B4PAs2Sb (#160) by r2SCAN -> unit-cell edge length a 3.426 angstrom, lattice parameter c 33.65 angstrom, crystallographic density D_x 5.037 g/cm^3, avg. NN distance r_NN 2.052 angstrom
KHBr2 (#166) by HSE06 -> unit-cell edge length a 5.188 angstrom, lattice parameter c 19.26 angstrom, crystallographic density D_x 2.218 g/cm^3, avg. NN distance r_NN 2.110 angstrom, shortest Br–neighbor distance in the first coordination shell 1.695 angstrom, maximum distance from Br to its first-shell neighbors 1.695 angstrom
RhSb (P63/mmc) by r2SCAN -> unit-cell edge length a 3.983 angstrom, lattice parameter c 5.580 angstrom, crystallographic density D_x 9.733 g/cm^3, avg. NN distance r_NN 2.690 angstrom; vs experimental value: RhSb (MnP type, Pnma): density = 10.27 g/cm³ (bracketed value, consistent with X-ray cell)
Al3NP2 (#186) by r2SCAN -> unit-cell edge length a 3.617 angstrom, lattice parameter c 17.87 angstrom, crystallographic density D_x 2.574 g/cm^3, avg. NN distance r_NN 2.126 angstrom
magnesium tin oxide (MgSnO2) (#107) by HSE06+D3 -> unit-cell edge length a 3.799 angstrom, lattice parameter c 9.232 angstrom, crystallographic density D_x 4.363 g/cm^3, avg. NN distance r_NN 2.047 angstrom, shortest O–neighbor distance in the first coordination shell 2.014 angstrom, maximum distance from O to its first-shell neighbors 2.149 angstrom
In4Ga3Sb3As4 (R3m) by PBEsol -> unit-cell edge length a 4.310 angstrom, lattice parameter c 74.19 angstrom, crystallographic density D_x 5.566 g/cm^3, avg. NN distance r_NN 2.592 angstrom
cesium rubidium gold fluoride (CsRbAuF6) (#8) by r2SCAN -> unit-cell edge length a 10.94 angstrom, lattice parameter b 6.033 angstrom, crystallographic density D_x 5.412 g/cm^3, avg. NN distance r_NN 2.218 angstrom, cell angle beta (conventional cell) 90.02 deg, shortest Rb–neighbor distance in the first coordination shell 2.937 angstrom
Mg2Zn3S5 (Imm2) by r2SCAN -> unit-cell edge length a 3.881 angstrom, lattice parameter b 19.50 angstrom, lattice parameter c 5.486 angstrom, crystallographic density D_x 3.239 g/cm^3, avg. NN distance r_NN 2.356 angstrom, average bond length from Zn to its 4 closest atoms 2.347 angstrom
LaBiO2Se (P21/m), +3% uniaxial strain along [001] by r2SCAN -> unit-cell edge length a 6.830 angstrom, lattice parameter b 4.060 angstrom, lattice parameter c 8.116 angstrom, crystallographic density D_x 7.111 g/cm^3, avg. NN distance r_NN 2.488 angstrom, shortest La–neighbor distance in the first coordination shell 2.400 angstrom
Sc2Rb2F4Br3Cl (#107), ε_biax = -3% in the (001) plane by r2SCAN -> unit-cell edge length a 5.574 angstrom, lattice parameter c 18.30 angstrom, crystallographic density D_x 3.575 g/cm^3, avg. NN distance r_NN 2.421 angstrom, shortest Sc–neighbor distance in the first coordination shell 1.971 angstrom, maximum distance from Sc to its first-shell neighbors 1.973 angstrom
SiGe (Pmma), +1.5% biaxial strain in the (010) plane by r2SCAN -> unit-cell edge length a 3.980 angstrom, lattice parameter b 3.902 angstrom, lattice parameter c 5.627 angstrom, crystallographic density D_x 3.828 g/cm^3, avg. NN distance r_NN 2.404 angstrom, shortest Si–neighbor distance in the first coordination shell 2.397 angstrom
hafnium niobium antimonide (Hf2NbSb) (#123) by r2SCAN -> unit-cell edge length a 3.636 angstrom, lattice parameter c 6.239 angstrom, crystallographic density D_x 11.51 g/cm^3, avg. NN distance r_NN 2.999 angstrom
In2Te5 (C2/m), +0.75% uniaxial strain along [010] by r²SCAN+D3(BJ) -> unit-cell edge length a 13.62 angstrom, lattice parameter b 4.364 angstrom, lattice parameter c 9.949 angstrom, crystallographic density D_x 5.899 g/cm^3, avg. NN distance r_NN 2.817 angstrom, shortest Te–neighbor distance in the first coordination shell 2.742 angstrom
HfSnS4 (Cm) by r²SCAN+D3(BJ) -> unit-cell edge length a 6.310 angstrom, lattice parameter b 3.646 angstrom, lattice parameter c 11.91 angstrom, crystallographic density D_x 5.156 g/cm^3, avg. NN distance r_NN 2.553 angstrom, average bond length from S to its 3 closest atoms 2.554 angstrom
D1a Ni4Mo by r2SCAN -> unit-cell edge length a 5.671 angstrom, lattice parameter c 3.521 angstrom, crystallographic density D_x 9.698 g/cm^3, avg. NN distance r_NN 2.507 angstrom; vs experimental value: a = 5.73, c = 3.57 Å (D1a)
LaAuGa2 intermetallic (#166), ε_biax = +3% in the (0001) plane by r2SCAN -> unit-cell edge length a 4.486 angstrom, lattice parameter c 15.74 angstrom, crystallographic density D_x 8.634 g/cm^3, avg. NN distance r_NN 2.823 angstrom, shortest Ga–neighbor distance in the first coordination shell 2.703 angstrom, maximum distance from Ga to its first-shell neighbors 3.395 angstrom